Compound  Symmetry  Method  Result
KHgBe2F8  C2/m  HSE  calculated band gap Eg 1.12 eV
Sc2PtZn  Fm-3m  r²SCAN  elastic shear modulus 49.8 GPa; Young's modulus E 131 GPa; Poisson ratio 0.31; calculated density 8.11 g/cm^3; bulk modulus 117 GPa; universal anisotropy index A^U 0.37
NaYb2OsO6  Pmn21  r²SCAN  conduction-band effective mass 15.00 m₀
Na5CuF8  Cmmm  r²SCAN  ⟨V_Bader⟩(Na) 8.2 Å^3; ⟨V_Bader⟩(Cu) 7.0 Å^3; ⟨V_Bader⟩(F) 16.7 Å^3
Tb2FeSi2  C2/m  r²SCAN  site-averaged Fe spin moment ms in atom-centred spheres 2.42 μ_B
Pt2AsTe  R3m  r2SCAN+rVV10  CIELAB lightness 83; redness (a*) 1; b* 6; metric chroma C*ab 6
Pt3Au  R-3m  r²SCAN  Fermi-level density of states 1.26 per eV per atom
FeRu4Ir4  I4/mmm  r²SCAN  ε2 at 0.5 eV excluding the intraband (Drude) term 238; ε2 at 0.75 eV excluding the intraband (Drude) term 134; ε2 at 1 eV excluding the intraband (Drude) term 96; ε2 at 1.25 eV excluding the intraband (Drude) term 76; ε2 at 1.5 eV excluding the intraband (Drude) term 60; ε2 at 2 eV excluding the intraband (Drude) term 44